First-principles data

monoclinic ordered Sn0.5Si0.375Ge0.125 (space group Cm) by BEEF-vdW → density of states within about 0.4 eV of the Fermi level 0.061 states/eV per atom